Ru2VMg (space group #123) / r2SCAN meta-GGA / average Bader volume of Mg 5.1 Å³ / average Bader volume of V 9.1 Å³ / average Bader volume of Ru 21.1 Å³
InPd5 (space group #65) / r2SCAN meta-GGA / average Bader volume of Pd 15.8 Å³ / average Bader volume of In 14.3 Å³
LaY2Ni6 (space group P6/mmm) / r2SCAN meta-GGA / average Bader volume of La 20.6 Å³ / average Bader volume of Y 15.5 Å³ / average Bader volume of Ni 18.0 Å³
In3PdMg (space group #14) / r2SCAN meta-GGA / average Bader volume of Mg 6.5 Å³ / average Bader volume of Pd 24.2 Å³ / average Bader volume of In 24.9 Å³